With r2SCAN meta-GGA, we obtain for an O atom (bonded to 2 In and 2 Zn; 3.12 Å from the defect) at interstitial H (charge -1; as a hydroxyl; nearest metals Zn at 2.5 Å, Ga at 2.7 Å, In at 2.9 Å, Ga at 3.3 Å and Ga at 3.6 Å) in amorphous InGaZnO4 with a low mass density of 5.24 g cm⁻³ (remark: not checked against measurements; a learned potential made the glass; metals trap two of the electrons, and in HSE06 such forms are almost never as stable as charge +1; includes a lasting rearrangement of the glass; without the cell's charged background, about 0.2 eV higher per unit of positive charge; with the core hole its sign may differ) an initial-state O 1s core-level shift (CLS) from the mean O binding energy in the defect-free film of -0.33 eV and an initial-state O 1s core-level shift (CLS) from the same atom's binding energy in the pristine structure of -0.13 eV.